{"compound": "Ba2ZrTiO6", "space_group": "No. 225", "method": "DFT-PBE", "remark": "doubtful", "hole mass (harmonic mean over directions) [m_e]": 1.171}
{"compound": "Ge3Si3N8", "space_group": "Imm2", "system": "-3% uniaxial strain along [100]", "method": "DFT-PBE", "volume [Å³ per atom]": 9.1}
{"compound": "MnFePd6", "space_group": "No. 123", "system": "-0.75% equibiaxial strain in (001)", "method": "DFT-PBEsol", "net moment [μB per atom]": 1.09}
{"compound": "Hg3SiTe", "space_group": "No. 47", "method": "MACE-MPA-0 (machine-learned potential)", "bulk modulus [GPa]": 33}